DFT results

ωB97M-V//ωB97X-D3(BJ) predicts that gaseous TaFCl⁻ (triplet, anion of: chlorofluorotantalum) (remark: the singlet is spin-contaminated, so the true gap is probably about twice this; a ground state's spin is unsure) has a singlet energy relative to the triplet (without ZPE) of 0.32 eV.
DFT-HSE06 gives F on O's site next to interstitial H in monoclinic HfO2 (P21/c) (on the O site with 4 Hf neighbours at a mean 2.20 Å, net spin 1 μB at charge -1 and 0 μB at charge -2, in a metastable form at charge -1) (remark: it has rearranged away from the named sites; one charge is never the lowest (negative U); the host also self-traps holes; such energies were too low in their lab check) a vertical photoluminescence energy for hole capture at charge -2 of 4.28 eV.
r2SCAN ΔSCF on r2SCAN+rVV10 geometries predicts that a C atom (in C3H7Cl2Si; bonded to 2 H, C and Si) of reacted Si(nPr)Cl3 (split into C3H7Cl2Si (on Ru) and Cl (on Ru)) on bare Ru(0001) (coverage 0.99 per nm²) (remark: not checked against measurements; other products may be lower) has a core-level C 1s binding-energy shift (relative to C bonded to 2 H, C and Si in gaseous Si(nPr)Cl3, after adding the adsorbate-free surface's work function) of -1.60 eV, an initial-state part of the C 1s shift (relative to C bonded to 2 H, C and Si in gaseous Si(nPr)Cl3, after adding the adsorbate-free surface's work function) of 0.32 eV and a final-state (screening) part of the C 1s shift (relative to C bonded to 2 H, C and Si in gaseous Si(nPr)Cl3, after adding the adsorbate-free surface's work function) of -1.92 eV.
r2SCAN+rVV10 gives the reaction [C4H9O3P]H* + Ru(EtCp)2 → [C4H9O3P]Ru(EtCp)* + EtCpH (Ru(EtCp)2 = bis(ethylcyclopentadienyl)ruthenium) at a full inhibitor layer of butylphosphonic acid (bound by BuPO3H2 + OH* → PC4H10O3* + H2O; 4.7 per nm²) on non-crystalline Ta₂O₅ with 4.7 surface OH groups per square nanometer (simulation cell cross-section 1.27 nm²) (remark: not checked against measurements; from a constrained structure, not a true saddle; one patch of a glass that a learned potential made; the slab has a lower form) a transition-state energy relative to the separated reactants of 5.35 eV and an activation energy from the adsorbed state of 6.08 eV.
rev-vdW-DF2//r2SCAN+rVV10 predicts that the reaction [C4H9O3P]H* + Hf(MeCp)2Me(OMe) → [C4H9O3P]Hf(MeCp)2(OMe)* + CH4 (Hf(MeCp)2Me(OMe) = methoxo(methyl)bis(methylcyclopentadienyl)hafnium) at a full inhibitor layer of butylphosphonic acid (bound by BuPO3H2 + OH* → PC4H10O3* + H2O; 3.4 per nm²), less one molecule per cell, on non-crystalline SiO₂ with 4.1 surface OH groups per square nanometer (simulation cell cross-section 1.45 nm²) (remark: not checked against measurements; from a constrained structure, not a true saddle; one patch of a glass that a learned potential made; the slab has a lower form; the true top may be higher) has a transition-state energy relative to the separated reactants of -0.09 eV and an activation energy from the adsorbed state of 0.75 eV.
DFT-HSE06 predicts that the Fᵢ–Fᵢ pair in bixbyite indium(III) oxide (charge -1, spin 1/2, about C1 symmetry, nucleus: F with 3 In at 2.19 to 2.26 Å and 3 O at 2.45 to 2.48 Å, part of the defect, 5.3 Å from the atom with the most spin) (remark: in a test radical the isotropic part was over 25% off the all-electron value) has a Fermi contact hyperfine constant for ¹⁹F of 0.04 MHz and a ¹⁹F dipolar hyperfine coupling T (A∥ = A_iso + 2T) of 1.47 MHz.
harmonic transition-state theory on r2SCAN+rVV10//rev-vdW-DF2 gives the reaction Al(Me-amd)(C2H5)* → Al(Me-amd)* + C2H5* on Al-terminated θ-CuAl2(001) (Me-amd: N,N'-dimethylacetamidinate) (remark: the same calculation in rev-vdW-DF2 missed its lab check on barriers) a log10 of the rate constant of the forward reaction in s⁻¹ at 200 °C of 6.5, a log10 of the rate constant of the forward reaction in s⁻¹ at 300 °C of 7.5, a log10 of the rate constant of the forward reaction in s⁻¹ at 400 °C of 8.3 and a log₁₀(k_−1/s⁻¹), reverse step, per site with θ = 1 for each reacting adsorbate, T = 300 °C of 10.2.
r2SCAN+rVV10 gives an isolated slab with 12 metal-atom layers built from bulk P42/nmc Hf₀.₅Zr₀.₅O₂ in the (100) orientation (bare slab with cations ordered in alternating Hf and Zr planes, Miller indices for a 3.6 × 3.6 × 5.2 Å cell) (remark: not checked against measurements; it may have no barrier to the lower form; only metastable) an interlayer separation Δz between cation planes 1 and 2 (plane 1 on the higher-vacuum-level side) of 1.486 Å, an interlayer separation Δz between cation planes 2 and 3 (plane 1 on the higher-vacuum-level side) of 1.982 Å, an interlayer separation Δz between cation planes 3 and 4 (plane 1 on the higher-vacuum-level side) of 1.711 Å, an interlayer separation Δz between cation planes 4 and 5 (plane 1 on the higher-vacuum-level side) of 1.864 Å, an interlayer separation Δz between cation planes 5 and 6 (plane 1 on the higher-vacuum-level side) of 1.709 Å and an interlayer separation Δz between cation planes 6 and 7 (plane 1 on the higher-vacuum-level side) of 1.918 Å.
PBE0-D3(BJ) on r2SCAN+rVV10 geometries predicts that the reaction Si-O + HF → Si-F + H-O of one molecule with one Si-O bond in MgSiO₃ in the amorphous state (at a 1.7 Å scissile bond chosen as representative, where the attacked silicon has 4 O ligands and the leaving oxygen binds 2 Si and 1 Mg at 110° and 111° to the bond) (remark: the same calculation in r2SCAN+rVV10 missed its lab check on reaction energies; a learned potential made the glass; other bonds change too; the search is unsure in glasses with a metal; the search may have missed a lower form) has an energy change on reaction, starting from the free gas and the gas-free glass (negative when favoured) of -0.82 eV.
TASK on r2SCAN geometries predicts that 4H-SiC (space group P6₃mc) in which As replaces 2.78% of the C atoms (1.3×10²¹ cm⁻³) (neutral dopants periodically arranged on hexagonal sites (4 Si neighbors, symmetry 3m), undoped lattice constants from r2SCAN, SOC omitted) (remark: not checked against measurements; another form is close in energy, and other methods may prefer it) has a VBM energy of the doped crystal relative to the pristine VBM, after alignment at the host cores of 0.100 eV, a fraction of spectral weight preserved at the valence band edge of 85 %, an As character at the top of the valence band of 10 %, a CBM shift upon doping, with host-core alignment of -0.170 eV, a Bloch character retained by the conduction band edge of 96 % and an As-projected weight of the conduction-band edge of 2.6 %.
ωB97M-V//ωB97X-D3(BJ) gives the gas-phase dissociative ionization e⁻ + Mg(iPr)Cl → MgCl⁺ + iPr + 2 e⁻ (remark: not checked against measurements) a thermochemical threshold at 0 K of 9.87 eV.
DFT-r2SCAN predicts that orthorhombic LuRuGe (lutetium ruthenium germanide) (Pnma) (r2SCAN-optimized geometry with lattice parameters b < a < c) has a (ρ₀λ)_a, constant mean free path of 27.8 ×10⁻¹⁶ Ω m², a ρ₀λ product along b (constant mean free path approximation) of 10.1 ×10⁻¹⁶ Ω m², a product of bulk resistivity and electron mean free path for current along c, with constant mean free path of 14.4 ×10⁻¹⁶ Ω m² and a resistivity scaling figure of merit ρλ (constant-λ approximation, from orientation-averaged σ) of 14.7 ×10⁻¹⁶ Ω m².